DFT results

Q: What does r2SCAN on r2SCAN+rVV10 geometries give for the reaction Si-O + HF → Si-F + H-O of one molecule with one Si-O bond in a-MgSiO3 (at one 1.59 Å bond between the attacked Si (bonded to 4 O) and the leaving O (bonded to 1 Si and 2 Mg, at 90° and 135° to the bond), selected for its low transition state) (remark: not checked against measurements; a learned potential made the glass; other bonds change too; the search is unsure in glasses with a metal; counted from a lower form of the glass)?
A: The energy of the molecule beside the bond before it reacts (relative to the free gas and the empty glass) is -0.94 eV.

Q: What does LDA give for Gd:Hf0.5Zr0.5O2 in the antipolar Pbca phase, 6.25 cation% Gd, with compensating V_O on 1.56% of O sites (epitaxially strained to the (001) plane of the polar phase at +1% biaxial strain, in its own lowest-energy orientation, single Hf15Zr15Gd2O63 SQS) (remark: not checked against measurements)?
A: The shortest edge of the pseudocubic cell is 4.954 Å, the middle edge of the pseudocubic cell is 5.065 Å and the longest edge of the pseudocubic cell is 5.265 Å.

Task: estimate the HSE result for a near-interface C_Si defect in SiO2/4H-SiC(1-100) (1.1 Å into the 4H-SiC from interface 1, at a site bonded to 3 C + 1 O) (remark: one site in one model; includes a wider rearrangement of the stack; its rebonding leaves an atom further out short of a bond; this method missed its lab check).
Answer: transition level above valence band of 4H-SiC (+2/0) 0.00 eV, transition level below conduction band of 4H-SiC (+2/0) 3.13 eV, transition level above valence band of amorphous SiO2 (+2/0) 2.15 eV and transition level below conduction band of amorphous SiO2 (+2/0) 5.32 eV

Q: What does r2SCAN on r2SCAN+rVV10 geometries give for a surface Si atom (bonded to O and 2 C, and to O of the adsorbate; 1.2 Å below the adsorbate-free surface's top heavy atom) beside reacted HCOOH (turned into C2H5O2 (with CH3 from the slab, on Si)) on amorphous SiO2 with 2.1 OSiMe3 and 2.1 OH per nm² (adsorbate coverage of 0.69 per nm²) (remark: one small patch, and a learned potential made the glass; the surface is metastable, as it has a lower form; other products may be lower)?
A: The Bader charge of Si (ground state) is 3.01 e and the Bader charge of Si (with the core hole, counting its charge) is 2.61 e.

Q: What does HSE give for the point defect Zn(Li) in trigonal LiNbO3 (remark: this method missed its lab check on levels)?
A: The zero phonon line (hole capture at charge 0) is 4.71 eV, the relaxation energy (hole capture at charge 0) is 0.73 eV, the mean phonon energy (hole capture at charge 0) is 81 meV, the lower bound on the Huang Rhys factor (hole capture at charge 0) is 9.1, the classical barrier to nonradiative capture (hole capture at charge 0) is 5.38 eV and the emission peak if radiative (hole capture at charge 0) is 3.97 eV.

Q: What does r2SCAN-D4//ωB97X-D3(BJ) give for gaseous InMe3(NMe3) (name: trimethyl(trimethylamine)indium) (remark: not checked against measurements; the ion is at best metastable)?
A: The anion vertical detachment energy (the anion is in loosely held pieces) is 1.13 eV.

Task: estimate the ωB97M(2)//PBE0-D3(BJ) result for the gas-phase reaction InMe2(CH2Ph) → InMe2 + CH2Ph (remark: not checked against measurements).
Answer: bond dissociation enthalpy at 298 K 225.0 kJ/mol

Q: What does harmonic transition-state theory on RPBE//rev-vdW-DF2 give for CH3C(CH)OH* → CH3C(CH)O* + H* on Cu(111)?
A: The log10 of the forward rate constant in s⁻¹ (200 °C) is 4.7, the log10 of the forward rate constant in s⁻¹ (300 °C) is 6.2, the log10 of the forward rate constant in s⁻¹ (400 °C) is 7.2 and the log10 of the backward rate constant in s⁻¹ (300 °C, per site at unit coverages) is 6.0.